First-principles data

| Formula | Case | Theory | Remark | Result |
|---|---|---|---|---|
| amorphous InGaZnO4 with 6.9 OH groups/nm² | surface Zn atom (bonded to 4 O; 1.8 Å below the surface's top heavy atom; one of 2 alike) | r2SCAN+rVV10 | one small patch, and a learned potential made the glass; the surface is metastable, as it has a lower form | shortest bond length Zn-O 1.89 Å; longest bond length Zn-O 2.12 Å |
| hydroxylated w-ZnO(0001) with a bridging OH coverage of 5.6 nm⁻² | surface Zn atom (bonded to 3 O, and to S of the adsorbate; 1.1 Å below the adsorbate-free surface's top heavy atom) beside reacted EtSH (split into C2H5S (on Zn) and H (on O)), adsorbed at a surface density of 0.92 × 10¹⁴ per cm² | r2SCAN+rVV10 | the slab has an unscreened polarization field; other products may be lower | shortest bond length Zn-O 2.01 Å; longest bond length Zn-O 2.03 Å; bond length Zn-S (to the adsorbate) 2.30 Å |